tetragonal TiTa4Mo5 (P4/mmm) | r2SCAN meta-GGA | shear modulus of elasticity: 56.9 GPa | Young's modulus: 158 GPa | ν: 0.38 | density: 12.6 g/cc | inverse volume compressibility: 227 GPa | universal anisotropy factor A_U: 0.80
beta-hafnium nitride iodide | r²SCAN shifted to the HSE06 gap+SOC | theoretical absorption onset energy minus bandgap: 1.44 eV | direct absorption onset at α = 10 μm⁻¹: 3.55 eV | linear absorption coefficient (direct transitions, 589 nm): 0.00 per μm | η_max of an ideal 0.5 μm thick solar cell (direct transitions only): 3.2 %
Li8Bi2PdO10 (C2/m) | r2SCAN meta-GGA | elastic tensor component C46: -3.8 GPa
Ba2Au3InAl4 (P-4m2) | r2SCAN meta-GGA | ε′(633 nm): -7.0 | ε_2 at 633 nm: 16
hexagonal PuO(CO3) (P63/mmc) | r2SCAN meta-GGA | magnitude of the spin contribution to the plutonium magnetic moment in the presence of SOC: 3.29 μB
monoclinic Li4MgSeO6 (C2) | HSE06 hybrid DFT | theoretical bandgap: 4.68 eV
In(SH)S (Pmn21) | HSE06 hybrid DFT | theoretical minimum direct energy gap: 1.97 eV | theoretical band-gap energy (incl. SOC): 1.90 eV
YHBrCl (P-6m2) | r²SCAN+rVV10 | average volume per atom: 20.8 Å³ per atom
monoclinic LiICl6 (C2/m) | r²SCAN+rVV10 | m_e* at 2° from c: 0.47 m0 | electron eff. mass (2° off the (100) normal): 4.0 m0 | effective mass of electrons along the crystallographic b axis: 4.2 m0
orthorhombic EuCuScTe3 (Cmcm) | r²SCAN+rVV10 | average QTAIM atomic volume of Eu: 21.4 Å3 | average QTAIM atomic volume of Cu: 15.2 Å3 | average QTAIM atomic volume of Sc: 11.8 Å3 | average QTAIM atomic volume of Te: 37.4 Å3
tetragonal Ba4SrCa4 (I4/mmm) | r2SCAN meta-GGA | Ba 5p orbital occupancy per atom: 6.0 | barycentre of the filled part of the Ba 5p band referenced to the Fermi energy: -14.65 eV
Cs2CuHgBr6 (I4/mmm) | r²SCAN+rVV10 | hull distance: 0.0 meV atom⁻¹ | E_coh per atom: 2.69 eV atom⁻¹ | density: 5.16 g/cc | formation enthalpy with spin-orbit coupling: -1.154 eV atom⁻¹
tetragonal Rh2MoGa (P4/mmm) | r2SCAN meta-GGA | shear modulus of elasticity: 126 GPa | Young's modulus: 323 GPa | ν: 0.29 | density: 11 g/cc | inverse volume compressibility: 252 GPa | universal anisotropy factor A_U: 0.45
tetragonal LiAg2VS4 (I-42m) | r²SCAN shifted to the HSE06 gap | refractive index perpendicular to the c axis at 589 nm: 3.62 | refractive index along the c axis at 589 nm: 4.34
cubic ScCo4Al (F-43m) | r2SCAN meta-GGA | unscreened Drude ħω_p: 3.49 eV | ħω of the lowest plasmon: 15.83 eV | Q_LSP (−ε′/ε″) at 633 nm: 0.31 | α_s (opaque sample): 36 % | daylight transmission at 10 nm thickness: 24 % | average interband ε₂ between 800 and 2500 nm: 53
monoclinic K5SiO4(OH) (C2/m) | r²SCAN shifted to the HSE06 gap | real part of the refractive index at 589 nm with the electric field 52° off the a axis: 1.58 | 589 nm refractive index for polarization 35° off the c-axis: 1.59 | refractive index n_b at 589 nm: 1.59
CsNaFe9(PO4)6F2 (P-1) | r²SCAN+U | Cs 5p orbital occupancy per atom: 6.0 | Cs 5p-band center vs. VBM (occupied states): -8.01 eV | Fe 3d orbital occupancy per atom: 6.2 | Fe 3d-band center vs. VBM (occupied states): -3.64 eV | P 3p orbital occupancy per atom: 1.0 | P 3p-band center vs. VBM (occupied states): -7.18 eV
orthorhombic Na2SrCl4 (Cmcm) | HSE06 hybrid DFT | theoretical minimum direct energy gap: 6.48 eV | theoretical band-gap energy (incl. SOC): 6.47 eV
orthorhombic CsScThSe5 (Cmcm) | r²SCAN+rVV10 | theoretical minimum direct energy gap: 1.77 eV | theoretical band-gap energy (incl. SOC): 1.60 eV
hexagonal YbCdGe (P-62m) | r2SCAN meta-GGA | density of states at the Fermi level: 0.15 per eV per atom
orthorhombic RuI2Br (Ama2) | HSE06 hybrid DFT | theoretical minimum direct energy gap: 0.73 eV
triclinic cobaltic sulfate (P-1) | r²SCAN+U | average QTAIM atomic volume of Co: 7.6 Å3 | average QTAIM atomic volume of S: 3.4 Å3 | average QTAIM atomic volume of O: 15.0 Å3
hexagonal Mn2Fe (P-62m) | r2SCAN meta-GGA | ħω_p: 4.61 eV | v_F,rms: 5.36 ×10⁵ m/s | product of electrical resistivity ρ and carrier mean free path λ: 17.8 ×10⁻¹⁶ Ω m² | ω_p,min: 4.31 eV | ħω_p (max): 5.14 eV | ρ × λ (best axis): 13.5 ×10⁻¹⁶ Ω m²
rhombohedral Ca3MgPt8 (R3m) | r2SCAN meta-GGA | ε′(633 nm): -6.3 | ε_2 at 633 nm: 18